Computed values

The reaction O-H* + Hf(MeCp)2Me2 → O-Hf(MeCp)2Me* + CH4 (Hf(MeCp)2Me2 = dimethylbis(methylcyclopentadienyl)hafnium) at a full inhibitor layer of acetylacetone (enol) (bound by Hacac + OH* → C5H7O2* + H2O; 3.3 per nm²), less one molecule per cell, on amorphous HfO2 with 6.7 OH/nm² (in-plane cell area 1.19 nm², pressure of the gas 10 Pa) was studied in transition-state theory on r2SCAN+rVV10 (remark: not checked against measurements; a surface atom is drawn up, over an unknown barrier; an unconfirmed saddle; one patch of a glass that a learned potential made; with estimated vibrations), where its activation energy for reaction out of the adsorbed state from the Arrhenius equation at 250 °C equals 1.79 eV, its log10 A (s⁻¹), reaction from the adsorbed state, 250 °C equals 11.3, its log10 of the first-order rate constant for reaction of the adsorbed species, in s⁻¹, at 250 °C equals -6.0, its log10 k_r (reverse reaction, k_r in s⁻¹) at 250 °C equals -10.6 and its log10 γ (γ = reaction probability per collision) at 250 °C equals -18.7.